reactant complex (RC) for RhF₆ + HN(CH₃)₂ → Rh(N(CH₃)₂)F₅ + HF (protolysis, gas phase), quartet state by ωB97X-D3(BJ) -> Rh-F distance (bond that the reaction breaks) 1.94 Å, Rh-F Mayer bond order (bond that the reaction breaks) 0.57, H-N distance (bond that the reaction breaks) 1.06 Å, H-N Mayer bond order (bond that the reaction breaks) 0.83, Rh-N distance (bond that the reaction forms) 3.50 Å, Rh-N Mayer bond order (bond that the reaction forms) 0.00
transition state for the gas-phase protolysis reaction RhF₆ + CH₃OH → Rh(CH₃O)F₅ + HF, quartet state by ωB97X-D3(BJ) (remark: a structure keeps a stray imaginary mode) -> Rh-F distance (breaking bond) 2.38 Å, Rh-F Mayer bond order (breaking bond) 0.28, H-O distance (breaking bond) 3.43 Å, H-O Mayer bond order (breaking bond) 0.00, Rh-O distance (forming bond) 2.90 Å, Rh-O Mayer bond order (forming bond) 0.12
protonolysis reaction RhF₅I(g) + HI(g) → RhF₄I₂(g) + HF(g) by ωB97X-D3(BJ) (remark: spin-contaminated; a ground state's spin is unsure) -> Rh-F distance (reacting bond in the first reactant) 1.82 Å, Rh-F Mayer bond order (reacting bond in the first reactant) 0.87, Hirshfeld charge on the Rh in the first reactant 0.81 e